Relaxed structures from a DFT study of IrH(PF3)4 adsorbed on Ir(111) precovered with 5.0 O per nm²

They can include metastable forms and reference structures, such as a clean host or a free molecule. Learned potentials proposed many of the starting structures, and made any amorphous part.

A slab (F12HIr151O8P4), relaxed in rev-vdW-DF2 with the first 100 atoms held:
176
Lattice="13.643 0 0 -6.8215 11.8152 0 0 0 32.5" pbc="T T F"
Ir 1.364 0.788 6
Ir 4.093 0.788 6
Ir 6.821 0.788 6
Ir 9.55 0.788 6
Ir 12.279 0.788 6
Ir 0 3.151 6
Ir 2.729 3.151 6
Ir 5.457 3.151 6
Ir 8.186 3.151 6
Ir 10.914 3.151 6
Ir -1.364 5.514 6
Ir 1.364 5.514 6
Ir 4.093 5.514 6
Ir 6.822 5.514 6
Ir 9.55 5.514 6
Ir -2.729 7.877 6
Ir 0 7.877 6
Ir 2.729 7.877 6
Ir 5.457 7.877 6
Ir 8.186 7.877 6
Ir -4.093 10.24 6
Ir -1.364 10.24 6
Ir 1.364 10.24 6
Ir 4.093 10.24 6
Ir 6.822 10.24 6
Ir 0 0 8.228
Ir 2.729 0 8.228
Ir 5.457 0 8.228
Ir 8.186 0 8.228
Ir 10.914 0 8.228
Ir -1.364 2.363 8.228
Ir 1.364 2.363 8.228
Ir 4.093 2.363 8.228
Ir 6.822 2.363 8.228
Ir 9.55 2.363 8.228
Ir -2.729 4.726 8.228
Ir 0 4.726 8.228
Ir 2.729 4.726 8.228
Ir 5.457 4.726 8.228
Ir 8.186 4.726 8.228
Ir -4.093 7.089 8.228
Ir -1.364 7.089 8.228
Ir 1.364 7.089 8.228
Ir 4.093 7.089 8.228
Ir 6.821 7.089 8.228
Ir -5.457 9.452 8.228
Ir -2.729 9.452 8.228
Ir 0 9.452 8.228
Ir 2.729 9.452 8.228
Ir 5.457 9.452 8.228
Ir 0 1.575 10.456
Ir 2.729 1.575 10.456
Ir 5.457 1.575 10.456
Ir 8.186 1.575 10.456
Ir 10.914 1.575 10.456
Ir -1.364 3.938 10.456
Ir 1.364 3.938 10.456
Ir 4.093 3.938 10.456
Ir 6.822 3.938 10.456
Ir 9.55 3.938 10.456
Ir -2.729 6.301 10.456
Ir 0 6.301 10.456
Ir 2.729 6.301 10.456
Ir 5.457 6.301 10.456
Ir 8.186 6.301 10.456
Ir -4.093 8.665 10.456
Ir -1.364 8.665 10.456
Ir 1.364 8.665 10.456
Ir 4.093 8.665 10.456
Ir 6.821 8.665 10.456
Ir -5.457 11.027 10.456
Ir -2.729 11.027 10.456
Ir 0 11.027 10.456
Ir 2.729 11.027 10.456
Ir 5.457 11.027 10.456
Ir 1.364 0.788 12.684
Ir 4.093 0.788 12.684
Ir 6.821 0.788 12.684
Ir 9.55 0.788 12.684
Ir 12.279 0.788 12.684
Ir 0 3.151 12.684
Ir 2.729 3.151 12.684
Ir 5.457 3.151 12.684
Ir 8.186 3.151 12.684
Ir 10.914 3.151 12.684
Ir -1.364 5.514 12.684
Ir 1.364 5.514 12.684
Ir 4.093 5.514 12.684
Ir 6.822 5.514 12.684
Ir 9.55 5.514 12.684
Ir -2.729 7.877 12.684
Ir 0 7.877 12.684
Ir 2.729 7.877 12.684
Ir 5.457 7.877 12.684
Ir 8.186 7.877 12.684
Ir -4.093 10.24 12.684
Ir -1.364 10.24 12.684
Ir 1.364 10.24 12.684
Ir 4.093 10.24 12.684
Ir 6.822 10.24 12.684
Ir -0.002 0.004 14.872
Ir 2.727 0.017 14.908
Ir 5.464 0.012 14.918
Ir 10.914 0.002 14.885
Ir -1.347 2.372 14.914
Ir 1.362 2.364 14.873
Ir 4.08 2.368 14.937
Ir 6.822 2.364 14.88
Ir 9.553 2.38 14.906
Ir -2.726 4.723 14.876
Ir 0.013 4.716 14.904
Ir 2.738 4.724 14.902
Ir 5.446 4.719 14.906
Ir 8.177 4.731 14.928
Ir -4.085 7.083 14.903
Ir -1.368 7.085 14.917
Ir 1.359 7.081 14.933
Ir 4.091 7.09 14.877
Ir 6.827 7.075 14.921
Ir -2.732 9.441 14.92
Ir 5.472 9.442 14.904
Ir -5.449 9.464 14.9
Ir -0.007 9.451 14.852
Ir 2.723 9.451 14.901
Ir 1.363 11.81 14.898
Ir 5.494 1.516 17.137
Ir 8.247 1.547 17.07
Ir 10.922 1.601 17.062
Ir -1.32 3.87 17.148
Ir 1.353 3.932 17.126
Ir 6.84 3.913 17.126
Ir 9.524 3.877 17.126
Ir 0.041 6.273 17.109
Ir 5.458 6.349 17.133
Ir 2.697 6.368 17.142
Ir 1.402 8.643 17.132
Ir -4.06 8.71 17.132
Ir -1.393 8.687 17.132
Ir 4.098 8.716 17.064
Ir 6.799 8.692 17.112
Ir -5.487 11.031 17.104
Ir -2.719 11.027 17.061
Ir 2.749 11.045 17.104
Ir 5.435 10.993 17.064
Ir 0.012 11.077 17.137
Ir 2.735 1.519 17.224
Ir -0.077 1.56 17.151
Ir 4.098 3.942 17.247
Ir -2.692 6.34 17.209
Ir 8.109 6.269 17.193
O 9.537 5.438 18.421
O -1.282 5.45 18.443
O 4.076 5.656 18.446
O 8.182 7.96 18.426
O 0.041 9.465 18.395
O 1.256 0.736 18.451
O 5.58 3.062 18.459
O 2.624 3.15 18.462
H 2.703 10.981 19.666
F 11.562 1.628 20.347
F 7.726 1.704 20.271
F 3.911 8.114 20.275
F 5.838 11.344 20.258
F 1.562 7.972 20.535
F -0.447 11.593 20.526
P 11.504 0.228 21.075
P 7.691 0.388 21.141
P 2.772 8.774 21.145
Ir 2.736 10.997 21.335
F 12.335 0.611 22.359
F 7.058 0.996 22.452
F 2.961 7.919 22.458
P 2.759 11.015 23.586
F 9.623 0.581 24.325
F 3.941 10.305 24.33
F 1.56 10.364 24.359
